Simulation summary

When bulk diffusion of Ti in Mo is calculated with DFT-PBEsol (remark: the same calculation in r2SCAN missed its lab check), the excess energy of Ti on a substitutional site over the most favorable Ti configuration there is 0.00 eV and the relative energy of the substitutional Ti–vacancy pair on Mo sites, referenced to the most stable Ti state there is 2.99 eV.
When Ti migration along a Σ3 [1-10](112) symmetric tilt boundary of bcc-W is calculated with DFT-PBEsol (remark: the same calculation in r2SCAN missed its lab check), the excess energy of Ti on a substitutional site over the most favorable Ti configuration there is 0.00 eV and the relative energy of the substitutional Ti–vacancy pair on W sites, referenced to the most stable Ti state there is 3.10 eV.
When Ti diffusion along the Σ7 (0001) twist grain boundary in hcp Ru is calculated with RPBE (remark: the same calculation in r2SCAN missed its lab check), the excess energy of Ti on a substitutional site over the most favorable Ti configuration there is 0.00 eV and the relative energy of the substitutional Ti–vacancy pair on Ru sites, referenced to the most stable Ti state there is 1.26 eV.